First-principles data

## Sn2SSe3 (P3m1)
LDA results
mean atomic volume: 24 Å3/atom

## GaNbCS (R3m)
r²SCAN results
ΔH_f: -0.3 eV per atom

## LiMnRhO₄ (Imma), under uniaxial strain of -1% in the [100] direction
PBEsol results
net magnetic moment μ: 0.4 μ_B/atom

## ordered Si₀.₅Ge₀.₅C₇ (Imm2), +3% isotropic strain within the (001) plane
GFN1-xTB (tight binding) results
mean atomic volume: 7 Å3/atom

## YReRu₂Si₂ (Cmmm)
WC results
mean density of states in a window of roughly ±0.2 eV centred on E_F: 0.822 states/eV per atom

## GeSc₂Te₄ (Cmme)
PBE0 results
remark: doubtful: it includes the strain energy of another functional's geometry
energy relative to the I4̄m2 ordering: 12.07 meV atom⁻¹

## ordered Zr₀.₅Ti₀.₅O₂ (Cmmm)
PBEsol results
remark: doubtful
electron effective mass m*: 0.90 m_e

## SnSi3 (Imm2)
RPBE results
calculated band gap: 0.2 eV